Formula; Functional; Remark; Normal stiffness [GPa/nm]
BL LaOBr; r²SCAN+rVV10; this method failed a lab check: normal stiffness; 56.0
BL CuCl(OH); r²SCAN+rVV10; this method failed a lab check: normal stiffness; 108